Calculated properties

Formula & Theory & Remark & log10 k$_f$(200 °C) in s⁻¹ & log10 k$_f$(300 °C) in s⁻¹ & log10 k$_f$(400 °C) in s⁻¹ \\
\hline
reaction Ta(NH2)Cp(CO)2* → TaCp(CO)2* + NH2* on N-terminated ε-TaN(10-11) & harmonic transition-state theory on RPBE//rev-vdW-DF2 & further bonds break past the saddle & 8.7 & 9.5 & 10.0 \\